First-principles data

| formula | system | method | remark | ⁷¹Ga C_Q [MHz] | asymmetry ηQ of the quadrupole coupling tensor |
|---|---|---|---|---|---|
| reduced-density amorphous InGaZnO4 (ρ = 5.24 g cm⁻³) | Ga atom (bonded to 4 O; 3.94 Å from the defect) (the lower in coupling of 2 such) at interstitial H (charge +1; as a hydroxyl; nearest metals Zn at 2.7 Å, Zn at 2.7 Å, Zn at 2.7 Å, Zn at 3.5 Å and In at 3.8 Å) | DFT-r2SCAN | such values missed their lab check; a learned potential made the glass | -30.2 | 0.48 |